Calculated properties

At the rev-vdW-DF2 level, the reaction IrO(MeCp)* → IrO* + (MeCp)* on Ir(100) (remark: this method puts whole depositions too far uphill; an adsorbate's ring lies on the surface, and has nearly left its metal) shows a reaction energy at infinite separation of the adsorbed species of -1.31 eV.

At the RPBE//rev-vdW-DF2 level, the reaction Al(N(CH3)2)2(CH3O)* → Al(N(CH3)2)2* + CH3O* on Al-terminated D023-ZrAl3(110) (remark: this method puts whole depositions too far uphill) shows a reaction energy at infinite separation of the adsorbed species of -0.09 eV.